Calculated properties

When LaAlTe₂ [Pm] is calculated with DFT-LDA, the softest optical mode frequency at q = 0 (negative if unstable) is 78.01 cm^-1.
We ran MACE-MPA-0 (machine-learned potential) on Hf₂Nb₂N₃ [I4/mmm] and found that its softest optical mode frequency at q = 0 (negative if unstable) is 98.47 cm^-1.
We ran DFT (PBEsol) on LaScGa₂ [Fm-3m] and found that its softest optical mode frequency at q = 0 (negative if unstable) is 146.3 cm^-1, its λ is 0.293 and its electron mean free path at room temperature is 8.117 nm.
We ran optB88-vdW on H₂GaBr₅ [P1] and found that its softest optical mode frequency at q = 0 (negative if unstable) is 37.47 cm^-1.
When magnesium cyanamide [I-42d] is calculated with r2SCAN meta-GGA, the softest optical mode frequency at q = 0 (negative if unstable) is 83.33 cm^-1, the average high-frequency dielectric constant is 2.745, the mean long-wavelength refractive index is 1.657 and the extraordinary minus ordinary refractive index is 0.319.
When germanium(IV) sulfide [P4₂/nmc] is calculated with rev-vdW-DF2, the softest optical mode frequency at q = 0 (negative if unstable) is 49.01 cm^-1, the κl,avg (300 K) is 19.54 W m⁻¹ K⁻¹, the lattice thermal conductivity κ⊥ (normal to c) at room temperature is 28.76 W m⁻¹ K⁻¹, the phonon thermal conductivity along the c-axis at room temperature is 1.088 W m⁻¹ K⁻¹ and the average lattice thermal conductivity of the isotopically pure crystal at room temperature is 20.53 W m⁻¹ K⁻¹.
When Ga2Al2P3Sb [R3m] (+6.75% shear strain between [0001] and [1-100]) is calculated with DFT (PBEsol) (remark: doubtful: differences from other cells or methods may come from unequal k-meshes, smearings or other settings), the softest optical mode frequency at q = 0 (negative if unstable) is 43.90 cm^-1.
When Ga₄PAs₂Sb [I-4] (-2% [110] uniaxial strain) is calculated with GFN1-xTB (tight binding), the softest optical mode frequency at q = 0 (negative if unstable) is 53.43 cm^-1.
We ran DFT (PBEsol) on MoSn₃S₆Se₂ [C2/m] and found that its softest optical mode frequency at q = 0 (negative if unstable) is -70.28 cm^-1.
When ruthenium(VIII) oxide [C2/c] (6 GPa) is calculated with rVV10, the softest optical mode frequency at q = 0 (negative if unstable) is 77.33 cm^-1.
When hexagonal cadmium(II) sulfide (uniaxial [1-100] strain of -2.25%, laterally clamped) is calculated with r2SCAN meta-GGA, the softest optical mode frequency at q = 0 (negative if unstable) is 38.87 cm^-1.
When Al₅P₄Sb [R3m] (lattice fixed to that of Al₅As₄Sb) is calculated with PET-MAD-S 1.6 (machine-learned potential), the softest optical mode frequency at q = 0 (negative if unstable) is 56.07 cm^-1.
We ran r2SCAN meta-GGA on rutile GeO2 [P42/mnm] (+2.25% shear strain between [001] and [110]) and found that its softest optical mode frequency at q = 0 (negative if unstable) is 166.7 cm^-1.
We ran DFT (PBEsol) on Sc2CS [R3m] (-1% biaxial strain in the (0001) plane) and found that its softest optical mode frequency at q = 0 (negative if unstable) is 217.3 cm^-1.
When NbMo₂ [Cmcm] (4 GPa) is calculated with HSE06 hybrid DFT, the softest optical mode frequency at q = 0 (negative if unstable) is 146.4 cm^-1.
When orthorhombic NiGe [Pnma] (-2% biaxial strain in the (001) plane) is calculated with MACE-MPA-0 (machine-learned potential), the softest optical mode frequency at q = 0 (negative if unstable) is 94.08 cm^-1.